Calculated properties

rhombohedral ordered AlAs₀.₅Sb₀.₅ (space group No. 160), +1% uniaxial strain along [0001] | r²SCAN | average volume per atom: 26.3 Å³/atom
tetragonal ordered Mg₀.₄Hg₀.₂Zn₀.₄Te (space group No. 119), at 1.5 GPa | MACE-MPA-0 (machine-learned potential) | average volume per atom: 31.9 Å³/atom
tetragonal AgZrGe₂ (space group No. 129) | OFR2 | average volume per atom: 17.7 Å³/atom
WPt2 (space group Immm) | SevenNet-0 (machine-learned potential) | average volume per atom: 15.6 Å³/atom
rhombohedral NiZnLa₂O₆ (space group No. 148) | PET-OMat-S (machine-learned potential) | average volume per atom: 11.9 Å³/atom
orthorhombic Ag₂K (space group No. 74) | SOGGA | average volume per atom: 25.3 Å³/atom
cubic Au₄SrSb (space group No. 216) | r²SCAN | average volume per atom: 21.7 Å³/atom
rhombohedral AlCdSbSe (space group No. 160), -1% biaxial strain in the (0001) plane | PBEsol+D3(BJ) | average volume per atom: 27.2 Å³/atom
monoclinic ordered Ge₀.₅Si₁.₅C₃ (space group No. 8), at 5 GPa | PBEsol | average volume per atom: 9.5 Å³/atom
rhombohedral ordered SrSe₀.₅Te₀.₅ (space group No. 166) | PET-OMAD-S (machine-learned potential) | average volume per atom: 32.8 Å³/atom
rhombohedral PbBaI (space group No. 166), +2% uniaxial strain along [11-20] | r²SCAN+rVV10 | average volume per atom: 43.6 Å³/atom
HfPtNiZn (space group F-43m), -1% biaxial strain in the (111) plane | HSE12+SOC | average volume per atom: 15.0 Å³/atom